Computed values

Calculations on the etch step (*N)(*O)2Si(NH2) + HF(g) + HF(g) → (*N)(*O)2SiF + HF(g) + NH3(g) (HF replacing NH2, with a second HF as the proton's relay) on amorphous Si2N2O terminated with 1.7 NH2, 3.4 OH and 3.4 NH groups per nm² (at the Si that starts bonded to O at 1.63, O at 1.64, N at 1.71 and N at 1.72 Å, whose 1.71 Å bond breaks, 1.18 nm² cell) with r2SCAN+rVV10 (remark: one patch of a glass that a learned potential made; one site of one small amorphous model; the surface is metastable, as it has a lower form) yield a zero-point correction ΔE_ZPE to the adsorption energy of the co-adsorbed reactant pair of 0.16 eV.
Calculations on the etch step (*CH2)SiF2(CH3) + HF(g) + NH3(g) → *CH3 + NH3(g) + SiF3(CH3)(g) (HF breaking the last Si-C back bond, with NH3 as the proton's relay) on SiO2(101) surface in the α-cristobalite phase with a silanol number of 4.9 OH/nm² (single silanols) (1.63 nm² cell) with r2SCAN+rVV10 (remark: a proton is already shared or passed in the adsorbed state) yield a zero-point correction ΔE_ZPE to the adsorption energy of the co-adsorbed reactant pair of 0.23 eV.